According to r2SCAN-D4/SMD//B3LYP-D4, the aqueous cleavage of the Si-N bond of Si(NHSiH3)F2-NHSiH3 (a cluster model of silicon nitride) by H3PO4 (3 further explicit waters, etchant at 1 mol/L, associative path) (remark: this method missed its lab check; the change with temperature is unreliable; ωB97M-V's Si-N barriers are far below those from measured etch rates) has a common logarithm of the transition-state theory (TST) rate per bond per second in 1 molar etchant at 80 °C of 6.9 and a common logarithm of the transition-state theory (TST) rate per bond per second in 1 molar etchant at 160 °C of 6.1.

At the LC-ωPBE-D3(BJ)/SMD//B3LYP-D4 level, the aqueous cleavage of the In-O bond of In(OH)2(H2O)-OGa(OH)2(H2O) (a cluster model of an oxide of In, Ga, Zn or Sn, such as IGZO or ITO) by HF (pathway with the entering group first bound to the metal, at 1 M etchant with 3 more explicit waters) (remark: this method missed its lab check; the change with temperature is unreliable; the metal has fewer neighbors than in many solids, so may react far more easily than its film; the metal may hold too few waters; ωB97M-V's barriers on metals are below measured ones; forms with a further bridge, which can be much lower, were left out) shows a common logarithm of the transition-state theory (TST) rate per bond per second in 1 molar etchant at 80 °C of 7.0.